First-principles data

AlIr [Pm-3m, No. 221], Al_Ir–V_Ir defect complex | DFT (PBEsol) (remark: the same calculation in r2SCAN missed its lab check on diffusion in compounds) | migration energy barrier: 3.77 eV | E<sub>m</sub> relative to the lowest metastable minimum on the path: 3.06 eV
tantalum heminitride (Ta<sub>2</sub>N) [P-31m, No. 162], Cu interstitial migration | r2SCAN meta-GGA (remark: not checked against measurements) | in-plane migration barrier, (001) plane: 1.88 eV | migration barrier in all three dimensions: 3.18 eV | solution energy at the highest saddle point, relative to bulk Cu: 6.25 eV
metallic silver (Ag) [Fm-3m, No. 225], Ag-vacancy-assisted migration of Ag-site Cu, path: the lowest for long-range travel | r2SCAN meta-GGA | migration energy barrier: 0.62 eV
Al adatom on an Os<sub>2</sub>Al<sub>3</sub>-type Ru<sub>2</sub>Al<sub>3</sub>(112) surface terminated by both Al and Ru atoms, ideal bulk truncation, energetically most favorable termination | r2SCAN meta-GGA (remark: this method missed its lab check on pure metals' adatoms; uses lower magnetic states in which it wasn't relaxed; this ideal face wouldn't be stable in equilibrium) | energy barrier to migration parallel to [-110]: 0.92 eV
B31 nickel monosilicide, Ni-vacancy-assisted migration of Ni-site Co, path: the lowest for long-range travel along one line | RPBE (remark: not checked against measurements) | migration energy barrier: 2.40 eV
AlAu [P2<sub>1</sub>/m, No. 11], V_Au–V_Al complex, beta = 92° | RPBE (remark: the same calculation in r2SCAN missed its lab check on diffusion in compounds; a lower path may exist) | migration energy across (100): 0.79 eV | diffusion activation energy Q (formation plus migration) across (100), stoichiometric, 300 °C: 1.95 eV | migration barrier along b: 0.34 eV | activation energy for diffusion along b (formation + migration), stoichiometric crystal at 300 °C: 1.50 eV | migration energy across (001): 0.73 eV | diffusion activation energy Q (formation plus migration) across (001), stoichiometric, 300 °C: 1.89 eV
diffusion of the Co self-interstitial in bulk fluorite CoSi2 | RPBE (remark: not checked against measurements) | activation energy for migration: 2.33 eV
titanium trialuminide (TiAl<sub>3</sub>) [I4/mmm, No. 139], vacancy-mediated Ge diffusion, substituting for Al, as a complex with a vacant Al site | optB86b-vdW on r2SCAN geometries (remark: not checked against measurements; an upper bound; activation energies built on it missed their lab check) | in-plane migration barrier, (001) plane: 0.86 eV | upper-bound activation energy for migration in three dimensions: 1.18 eV | highest saddle-point energy for solute jumps, relative to the most stable solute–vacancy pair: 0.68 eV